DFT results

compound	symmetry	system	functional	lowest optical phonon at the zone centre (negative if imaginary) [cm⁻¹]
potassium calcium bromide	Cmcm	biaxial ε<sub>∥</sub> = -2.25%, (001) plane	WC	40.55